First-principles data

We ran r²SCAN on hexagonal CuErGe (space group #186) (remark: doubtful: it includes the strain energy of another functional's geometry) and found that its formation energy is -0.9 eV/atom.
We ran HSEsol on D019 Ir3W (space group #194) and found that its DOS within ~0.4 eV of EF is 0.425 states/eV per atom.